{"compound": "diffusion of the Al vacancy along the metastable form of the coincidence interface of Al-terminated θ-CuAl2(001) with Ta-terminated WC-type TaN(0001)", "system": "domain-matched at 3:15 surface unit cells, 15° twist, TaN carrying strains of 0.1% and -3.7%", "method": "r2SCAN", "remark": "this method missed its lab check; an idealized interface; may depend on the cell's width; the clean interface may be only metastable", "segregation energy from the same defect in bulk CuAl2 (negative if bound) [eV]": -1.32}
{"compound": "diffusion of the Al self-interstitial along the coincidence interface of Al-terminated θ-CuAl2(001) with O-terminated α-quartz SiO2(0001)", "system": "domain-matched at 3:5 surface unit cells, 15° twist, SiO2 carrying strains of 3.5% and -0.4%", "method": "PBEsol", "remark": "the same calculation in r2SCAN missed its lab check; an idealized interface; the defect's lowest form includes an antisite, and might come apart", "segregation energy from the same defect in bulk CuAl2 (negative if bound) [eV]": -1.32}